First-principles data

## clean Si(001)-2×1, reaction GeH2(g) → GeH2* (addition to dangling bonds; the Ge atom bridges the two sites) at the two atoms of one dimer (bare Ge and bare Ge), 2.36 nm² cell
r2SCAN+rVV10 results
remark: this method missed its lab check on barriers; no saddle was found
activation barrier (from the start of the path): 0.00 eV

## Si(100)-(2×1), with one F on each dimer atom, etch step (*Si)2(*SiF)Si• + C2F6(g) → (*Si)2(*SiF)SiF + CF3(CF2)(g) (the dangling bond taking F from C2F6), 1.18 nm² cell
HSE06-D3(BJ)//r2SCAN+rVV10 with a ωB97M-V cluster correction results
remark: r2SCAN+rVV10 missed its lab check on barriers; semilocal DFT tends to lower or remove radicals' barriers
activation barrier (from the adsorbed state): 1.40 eV
transition-state energy (relative to the separated reactants): 1.19 eV
reverse barrier (from the adsorbed products): 1.71 eV
overall barrier (largest rise from any state to a later one, desorption included): 1.40 eV